Computed values

Ge (Fd-3m) doped with 1.56 at.% substitutional Mn (6.8×10²⁰ cm⁻³), periodic array of neutral dopants, at the undoped r2SCAN lattice, no spin-orbit coupling, conduction band edge taken at L / TASK on r2SCAN geometries (remark: not checked against measurements; its carriers are neither clearly free nor bound; the valence band edge is ill-defined) / band center of the lowest minority-spin Mn d-derived CB state above the valence-band maximum: 1.88 eV / E$_{min}$(Mn d, minority spin, CB) − E$_{VBM}$: 1.32 eV / minority-spin lowest Mn d band top in the conduction band, referenced to the valence band maximum: 2.61 eV / filling of the lowest minority-spin Mn d level in the conduction band: 0.0 % / share on Mn of the lowest minority-spin Mn d level in the conduction band: 35 %